compound & case & functional & remark & infrared intensity (per cell, field normal to the surface) [km/mol] \\
\hline
amorphous SiO2 with 4.1 OH per nm² & band of the bend of OH bonded to Si (mixed with the Si-O stretch of OH bonded to Si; the 2nd highest in wavenumber of 3 such; one mode per cell) at the reacting site before the step O-H* + O-Hf(OH)3* → (O)2Hf(OH)2* + H2O (earlier: HfCl4 binds at O-H and loses Cl as HCl, then H2O replaces the grafted group's Cl with OH, releasing HCl (three times)), 1.5 nm² cell & GGA-PBEsol & not checked against measurements; one small patch, and a learned potential made the glass & 4.5 \\
β-Si$_{3}$N$_{4}$(0001) functionalized with NH$_{2}$ at 6.0/nm² and NH at 6.0/nm² & band of the rock of NH2 bonded to Si (the 2nd highest in wavenumber of 3 such; one mode per cell) at the reacting site after the step N-HfCl(NH2)2* + NH3 → N-Hf(NH2)3* + HCl (earlier: HfCl4 binds at N-H and loses Cl as HCl, then NH3 replaces the grafted group's Cl with NH2, releasing HCl (twice)), 1.5 nm² cell & r²SCAN+rVV10 & not checked against measurements; the product may have lower forms & 6.9 \\
clean ($\bar{1}$11) surface of ZrO$_{2}$ in the monoclinic phase & band of the rock of CH3 bonded to N (mixed with the antisymmetric N-C stretch of CH3 bonded to N; the 2nd highest in wavenumber of 3 such; 3 modes per cell) at the reacting site after the step SiMe3(NMe2) → SiMe3* + NMe2*, 1.3 nm² cell & r²SCAN+rVV10 & not checked against measurements; the product may have lower forms & 4.3 \\
Mo(110), with half a layer of O in threefold hollows (2×1) & band of the in-plane vibration of H bonded to three Mo (the lower in wavenumber of 2 such; one mode per cell) at the reacting site after the step NH3 → NH2* + H* (NH3 dissociates at a bond to H), 1.1 nm² cell & GGA-PBEsol & not checked against measurements; the product may have lower forms & 0.0 \\
amorphous InGaZnO$_{4}$ with a surface OH density of 6.9 nm⁻² & band of the antisymmetric C-H stretch of CH3 bonded to Al (2 modes per cell) at the reacting site after the step O-H* + O-AlMe2* → (O)2AlMe* + CH4 (earlier: AlMe3 monomer binds at O-H and loses Me as CH4), 1.2 nm² cell & GGA-PBEsol & not checked against measurements; one small patch, and a learned potential made the glass; another conformer than in r2SCAN+rVV10; the product may have lower forms & 1.0 \\
hydroxylated α-Al2O3(0001), with 15.3 bridging OH per nm² & band of the bend of OH bonded to two Al (the highest in wavenumber of 4 such; one mode per cell) at the reacting site after the step O-SiMe3* + AlMe3 → O-AlMe2* + SiMe4 (earlier: SiMe3(NMe2) binds at O-H and loses NMe2 as HNMe2), 1.4 nm² cell & r²SCAN+rVV10 & not checked against measurements; the product may have lower forms & 4.5 \\
H/Si(100)-(2×1) at 1 ML coverage (one H on each dimerized Si) & band of the symmetric Si-C stretch of CH3 bonded to Si (mixed with the bend of SiH bonded to three Si; one mode per cell) at the reacting site after the step Si-H* + SiMe3Cl → Si-SiMe3* + HCl, 1.2 nm² cell & rev-vdW-DF2 & not checked against measurements; the product may have lower forms & 3.7 \\
uncovered (0001) face of ruthenium & band of the antisymmetric C-H stretch of CH3 bonded to Ru and Si (2 modes per cell) at the reacting site before the step Cl* + SiMe3* → SiMe3Cl (earlier: SiMe3Cl dissociates at its bond to Cl), 1.0 nm² cell & rev-vdW-DF2 & not checked against measurements & 0.2 \\
uncovered (111) face of copper & band of the antisymmetric N-C stretch of CH3 bonded to N (mixed with the rock of CH3 bonded to N; the lower in wavenumber of 2 such; one mode per cell) at the reacting site after the step SiMe3(NMe2) → SiMe3* + NMe2*, 0.9 nm² cell & r²SCAN+rVV10 & not checked against measurements; the product may have lower forms & 0.0 \\